DFT results

crystal; symmetry; method; energy separation between the two highest valence bands [eV]
Sr3Mg2Cu2P4; P-3m1; r2SCAN; 0.00
CaSiTeO6; P-31c; r2SCAN; 0.00
PtSi64 (platinum silicide); P-43m; r2SCAN; 0.02
AuIrSe2 (gold iridium selenide); R-3m; r2SCAN; 0.03